Computed values

compound, system, functional, remark, mean energy of the second-lowest Ti d level in the conduction band (above the valence band edge) [eV], bottom of the second-lowest Ti d level in the conduction band (above the valence band edge) [eV], top of the second-lowest Ti d level in the conduction band (above the valence band edge) [eV], filling of the second-lowest Ti d level in the conduction band [%], share on Ti of the second-lowest Ti d level in the conduction band [%]
"Ti-doped 4H-SiC (P6₃mc, 1.3×10²¹ cm⁻³, 2.78% of Si sites substituted)", "uncharged dopants in a regular array, each on a quasi-cubic site next to 4 carbon atoms, r2SCAN lattice as before doping, 3m symmetry at the dopant, SOC ignored", HSE06 on r2SCAN geometries, "not checked against measurements; another form is close in energy, and other methods may prefer it", 3.82, 3.49, 4.09, 0.0, 64